Computed values

HSE06+D3 predicts that NiAs-type magnesium sulfide has a formation energy per atom of -1.69 eV/atom. Experimentally, MgS (Fm-3m) has a formation enthalpy of -346 kJ/mol, or -1.793 eV/atom (298.15 K).
r2SCAN meta-GGA predicts that LiNb6O12 (P-1, No. 2) (remark: the magnetic order is undecided) has a net spin moment of 0.01 μB/atom.
r²SCAN+rVV10 gives BaBi2Ru8O24 (P21/m, No. 11) a maximum local magnetic moment of 1.33 μ_B and a saturation magnetization of 0.00 T.
PBE0 gives HfAuGa (F-43m, No. 216) a calculated smallest valence-to-conduction band separation at the same k-point of 1.92 eV, a mass density of 12.21 g cm⁻³ and an E_hull (compound itself excluded from the hull) of 40 meV atom⁻¹.
r2SCAN meta-GGA predicts that Ir2AgP2Cl (P4/nmm, No. 129) has a Young's modulus E of 65 GPa.
r2SCAN meta-GGA predicts that HfMoB4 (Immm, No. 71) has a volume of 9.3 Å3/atom.
r²SCAN+rVV10, against HSE06's band edges gives a Li atom occupying a Zn lattice site in K2Zn6O7 (P42/mnm, No. 136) a defect acceptor level above the valence band edge of 1.14 eV and a depth of the deepest CTL from the closest band edge of 1.14 eV.
r²SCAN+U predicts that TiV9O10 (C2/c, No. 15) has a K_0 of 184 GPa.